Simulation summary

Formula	Symmetry	Case	Functional	Remark	Defect formation energy [eV]
zirconium silicon sulfide	Cmme, #67	neutral V$_\text{Zr}$, biaxially strained by +1.6% in the (110) plane, supercell of 24 atoms, pure-element chemical potentials	DFT (PBE)	doubtful: it includes the strain energy of another functional's geometry	4.38
ordered Mg$_{0.25}$Cd$_{0.75}$Te	P3m1, #156	neutral Cd$_\text{Mg}$, relative to the pure elements, supercell of 32 atoms	PBE+D3	doubtful: it includes the strain energy of another functional's geometry	0.82